Computed values

Compound & Space group & Method & Result \\
\hline
SnO & Cmce & r2SCAN+rVV10 & mean atoms-in-molecules (AIM) basin volume for Sn 22.2 Å³; mean atoms-in-molecules (AIM) basin volume for O 13.1 Å³ \\
NiGe & P6/mmm & r2SCAN & unscreened Drude plasma energy 5.02 eV; lowest principal unscreened plasma frequency 4.03 eV; lowest bulk plasmon energy 18.53 eV; plasmonic quality factor −ε$_1$/ε$_2$ at 633 nm 0.48; α$_s$ (opaque sample) 38 %; visible light transmittance of a 10 nm film 33 % \\
KSm(SO$_4$)$_2$·H$_2$O & P2$_1$/c & r2SCAN & heat of formation -2.0 eV per atom \\
Ce4N2Te2S & C2/m & r2SCAN & resistivity–mean free path product along the worst axis 226 ×10⁻¹⁶ Ω m²; spin polarization P of the electric current 7 % \\